Task: estimate the HSE result for the P_{Ge}–Va_{O} complex in quartz-type GeO2 (remark: P_Ge–v_O(+3) has rearranged away from the named sites; P_Ge–v_O(+3) may not be converged).
Answer: metastable transition level above valence band (+3/+2) 3.39 eV and metastable transition level below conduction band (+3/+2) 2.08 eV

Task: estimate the HSE result for a (114)-oriented ordered Hf0.75Zr0.25O2 surface (space group I-42m) (top layer a half-occupied layer of O, then a half-occupied layer of O and HfZr, from the bulk band edges).
Answer: ionization energy 9.03 eV